ZB InP, P_In–Hᵢ pair, defect charge of +1 | r2SCAN meta-GGA (remark: such values missed their lab check, which had only other elements; one k-point can split like atoms by about 0.3 eV) | initial-state EB(defective) − EB(pristine) for In 3d, averaged over 3 atoms 5.2 Å from the defect center 0.15 eV